DFT results

We ran PBE0@PBE on a sheet of InGaSe2 [P3m1] (2 layers) and found that its calculated minimum direct band gap is 2.413 eV.
Experimentally, bulk GeBiSbTe4 (trigonal, R-3m) has a band gap of 0.2 eV. We ran HSE06@PBE on a 2D slab of rhombohedral GeBiSbTe4 [R3m] (1L) and found that its calculated minimum direct band gap is 1.305 eV.
When the (100) face of tetragonal SrLaGaO4 [I4mm] (film thickness 5.8 Å) is calculated with DFT (PBEsol), the calculated minimum direct band gap is 2.282 eV.
Experimentally, bulk AgInTe2 (I-42d) has a smallest direct gap of 1.12 eV (300 K, absorption). We ran DFT (PBEsol) on the (11-20) face of rhombohedral AgInTe2 [R3m] (film thickness 9.3 Å) and found that its calculated minimum direct band gap is 0.568 eV.